First-principles data

crystal	symmetry	system	theory	remark	result
the reaction MoBr4* → MoBr3* + Br* on Si-terminated tetragonal MoSi2(112) precovered with 6.5 CH3 per nm²	-	1.24 nm² cell	harmonic transition-state theory on r2SCAN+rVV10//rev-vdW-DF2	the same calculation in rev-vdW-DF2 missed its lab check on clean surfaces' barriers; the surface itself rearranges; the layer rearranges into a higher form than its reference, and a lower one may exist; an adsorbed state may be short-lived; the layer has a lower arrangement that the search missed; may include a further rebuilding of the surface; may be too fast, as any rise to the separated fragments isn't counted	log10 k_fwd (s⁻¹) at 200 °C -0.1; log10 k_fwd (s⁻¹) at 300 °C 1.6; log10 k_fwd (s⁻¹) at 400 °C 2.9
α-cristobalite SiO2(101) with 4.9 single silanols per nm²	-	O atom (in C6H13O3V; bonded to C and V) of the adsorbed product of the step O-VO(OiPr)2* + H → O-VO(OiPr)(OCMe2)* + H2 (earlier: VO(OiPr)3 binds at O-H and loses OiPr as iPrOH), coverage 0.61 per nm²	HSE06 ΔSCF on r2SCAN+rVV10 geometries	its lab check passed, but had no case like this; the product may have lower forms; less sure, as electrons probably drifted into a level that the hole pulls down	E_B(O 1s) (adsorbate-free surface E_vac = 0, calibrated to one experimental line) 538.62 eV; O 1s core-level shift with respect to the substrate line 0.67 eV
hydroxylated h-La₂O₃(0001) with 10.0 OH/nm²	-	reaction OH* + N2H4 → NHNH2* + H2O (surface group's replacement), 1.20 nm² supercell	RPBE//r2SCAN+rVV10	not checked against measurements	energy of adsorption before reaction, with negative values for bound states -0.09 eV; energy of the separated products relative to the separated reactants 1.03 eV; reaction energy at the most stable site found, from separated reactants to separated products 0.93 eV; E(adsorbed products) − E(separated reactants), before desorption 0.91 eV; E_des (product) 0.12 eV
bare TiN(100)	-	ordered monolayer of the alcohol C8H18O (R-OH → RO* + ½ H2, R = octyl), 3.74 molecules per nm², 1 per cell	rev-vdW-DF2	not checked against measurements	grafting energy per molecule from the vapour onto the ungrafted surface (favourable when negative) -1.89 eV; energy change per unit area on reaction of the gas with the uncoated surface (negative if energy is released) -7.1 eV/nm²; work function of the bare surface 3.20 eV
zinc-blende gallium monophosphide	-	palladium substituting for gallium	r2SCAN with HSE06 band edges	less sure for a partly filled d or f shell; a charge may not be stable	(2-/3-) thermodynamic transition level above the valence band edge 2.13 eV; (2-/3-) thermodynamic transition level below the conduction band edge 0.13 eV
hexagonal germanium(IV) oxide	-	complex formed by silicon substituting for germanium and silicon substituting for germanium, charge 0, C1 symmetry, local vibrational mode: the 2nd highest of 16	PBEsol at r2SCAN's lattice	its lab check passed, but had no case like this	harmonic vibrational wavenumber 1013 cm^-1
substitutional Ta on the Ru site in amorphous Ru₅₀Ti₅₀	-	mean value over the sites sampled	RPBE on r2SCAN geometries	not checked against measurements; a learned potential made the glass; only 2 sites gave a value; sites were chosen for an easy hop of the host's atom	activation barrier for a jump into an adjacent vacant Ru site 0.62 eV
clean monoclinic HfO₂(-111) surface	-	N atom (bonded to H, N and C) of intact adsorbed benzotriazole, at a coverage of 0.76/nm²	HSE06 ΔSCF on r2SCAN+rVV10 geometries	not checked against measurements; at best metastable, as a reacted form is lower	core-level N 1s binding-energy shift (relative to N bonded to H, C and N in gaseous benzotriazole) 0.84 eV
hafnium zirconate	Pc	complex formed by tungsten substituting for hafnium and magnesium substituting for hafnium, polar orthorhombic phase, alternating Hf/Zr (001) layers, charge state +1, S = 1/2, approximately C1 symmetry	PBEsol on HSE06 geometries	-	N↑ − N↓ summed over all Hf atoms -0.01 electrons; N↑ − N↓ summed over all Mg atoms 0.00 electrons; N↑ − N↓ summed over all O atoms 1.03 electrons; N↑ − N↓ summed over all W atoms 0.00 electrons; N↑ − N↓ summed over all Zr atoms -0.02 electrons
HBr-modified Ge(100) (3.1 HBr nm⁻² added to the bare p(2×2) buckled-dimer surface)	-	recoil ejection of Br from the surface, PKA: outermost Br with 1 Br–Ge bond to the surface, direction: outward normal, cell: 1.28 nm², temperature: 0 K	r2SCAN molecular dynamics	not checked against measurements	estimated kinetic energy remaining in the outward motion of Br once free of the surface, given a recoil of 3.901 eV 0.11 eV; estimated kinetic energy remaining in the outward motion of Br once free of the surface, given a recoil of 4.889 eV 1.27 eV
N/Ru(10-10) with 13.1 N atoms nm⁻² adsorbed on the originally clean surface	-	0.92 nm² supercell	r2SCAN+rVV10	a rebuilt layer, which a real surface needn't reach; r2SCAN+rVV10's magnetism here may be an artefact	n_bb,broken per simulation cell 32
beta-trisilicon tetranitride	P6₃/m	complex formed by a missing nitrogen atom and phosphorus substituting for silicon, at the N site with 3 Si neighbors (average distance 1.74 Å), spin moment 0 μB in the +2 charge state and 1 μB in the +1 charge state	HSE06	one charge is never the lowest (negative U)	(2+/+) thermodynamic transition level above the valence band edge 2.00 eV; (2+/+) thermodynamic transition level below the conduction band edge 3.76 eV
formation of OOH* and H* from H₂O₂* on the Ir(111) slab with EtCp preadsorbed at a surface density of 1.9 nm⁻²	-	supercell area of 1.61 nm²	rev-vdW-DF2	not checked against measurements; an adsorbed state may be short-lived	Δ_rE for separately adsorbed species -0.07 eV
rutile tin(IV) oxide	-	cadmium substituting for tin, charge +1, spin 3/2, about C1 symmetry, nucleus: O with 2 Sn at 2.02 to 2.06 Å and 1 Cd at 2.14 Å, 2.76 Å from the atom with the most spin	DD-PBE0 on HSE06 geometries	-	¹⁷O A_iso -11.8 MHz; uniaxial hyperfine constant b of the oxygen-17 nucleus (A∥ = a + 2b) -11.2 MHz; C_Q(¹⁷O) 8.26 MHz; ∫(ρ↑ − ρ↓) dV over the atom's Voronoi cell 0.205 electrons
an intermediate of the gas-phase ligand exchange Ta(CH3)3Cl2 + Zn(C2H5)2 → Ta(C2H5)(CH3)2Cl2 + Zn(C2H5)(CH3)	-	singlet, with both the old and the new bonds, off the path	r2SCAN-D4//ωB97X-D3(BJ)	not checked against measurements	enthalpy relative to the separated reactants at 298 K 17.7 kJ mol⁻¹
O diffusion along the Σ5 (310)[001] symmetric tilt grain boundary in bcc W	-	-	PBEsol	the same calculation in r2SCAN missed its lab check	diffusion activation energy along [001], including any defect formation 0.90 eV; diffusion activation energy along [1-30], including any defect formation 1.45 eV; activation energy difference relative to bulk diffusion, along the easiest direction 0.70 eV; minimum Q_gb plus segregation energy, relative to lattice diffusion -1.96 eV
P at the coincidence interface of Ru(0001) with TiN(001)	-	most stable site, one solute atom per 1.01 nm², matched at 16:11 surface cells, rotated by 4.3°, TiN strained by 3.1% and -0.2%	r²SCAN	an idealized interface, with no sites tried inside the TiN	closest P-Ru separation at the solute atom 2.35 Å; closest P-Ti separation at the solute atom 2.58 Å; q_Bader of the P solute -0.51 e; phosphorus solute atomic volume from Voronoi analysis 12.8 Å3
silicon at the Σ19 (331)[1-10] symmetric tilt grain boundary in fcc aluminum	-	Al-site substitution, solute areal density 5.75 nm⁻²	PBEsol + Landauer transport	the same calculation in r2SCAN missed its lab check on pure metals' clean boundaries; may not be converged	solute-induced increase in specific grain boundary resistance 0.003 fΩ m²; AR 0.341 fΩ m²; mean electron reflectivity 33.2 %; areal Landauer conductance 0.9720 ×10¹⁵ S/m²
hafnon (hafnium(IV) silicate)	-	complex formed by yttrium substituting for hafnium and aluminum substituting for silicon, charge -1, spin 1/2, about Cs symmetry, nucleus: Hf with 8 O at 2.02 to 2.30 Å, 4.47 Å from the atom with the most spin	HSE06	the isotropic part lacks core polarization	Hf-177 isotropic HFCC -1.47 MHz; ¹⁷⁷Hf anisotropic hyperfine parameter b (A∥ = a + 2b) -0.05 MHz
CoCl₂* + SiH₃* -> CoCl* + SiH₃Cl* on Co/Si-terminated CoSi₂ (110)	-	-	harmonic transition-state theory on r2SCAN+rVV10//rev-vdW-DF2	the same calculation in rev-vdW-DF2 missed its lab check on barriers; further bonds break past the saddle	log10 of the site-normalized forward rate constant in s⁻¹ at unit coverages, 200 °C 4.0; log10 of the site-normalized forward rate constant in s⁻¹ at unit coverages, 300 °C 5.6; log10 of the site-normalized forward rate constant in s⁻¹ at unit coverages, 400 °C 6.7; log10 of the site-normalized backward rate constant in s⁻¹ at unit coverages, 300 °C 5.3
polar orthorhombic (Pca21) Hf₀.₅Zr₀.₅O₂ with N on 1.56% of the anion sites and F on 1.56% of the anion sites	-	no applied stress, one quasirandom Hf₁₆Zr₁₆O₆₂NF supercell, lowest-energy route found for polarity inversion of 32 f.u., path unconstrained	r2SCAN+rVV10	not checked against measurements	polarization reversal barrier 55.5 meV per formula unit
amorphous In-Ga-Zn-O (In:Ga:Zn = 1:4:1)	-	O atom (bonded to 3 Ga at 1.83 to 1.94 Å), no defects, quench #3	r2SCAN with semicore states	such values missed their lab check; a learned potential made the glass	¹⁷O QCC (C_Q) 4.52 MHz
niobium monophosphide	I4₁md	free-standing (112) nanofilm (thickness 0.66 nm), 6-atomic-layer slab, asymmetric termination, ordered F adsorption on the Nb-terminated top side at a coverage of 3.4 × 10¹⁴ atoms/cm²	RPBE on rescaled r2SCAN geometries	not checked against measurements	fluorine adsorption energy ΔE_ads per adatom (referenced to ½ F₂, negative if favorable, without zero-point correction) -4.45 eV
molybdenum hemicarbide	Pbcn	rhodium substituting for molybdenum	optB86b-vdW on r2SCAN geometries	not checked against measurements	Rh impurity formation energy, referenced to bulk Rh and bulk Mo 0.96 eV